Computed values

Within HSE06 on r²SCAN geometries, an O atom (bonded to 1 Ga and 2 Zn; 3.93 Å from the defect) at interstitial H (charge +1; as a hydroxyl; nearest metals Zn at 2.3 Å, Zn at 2.3 Å, Zn at 2.5 Å, In at 2.6 Å and Ga at 2.9 Å) in InGaZnO4 in the amorphous phase (remark: such values missed their lab check; a learned potential made the glass; the sign means little, as η is near 1) is found to have a ¹⁷O quadrupole coupling C_Q (eQV_zz/h) of 3.14 MHz.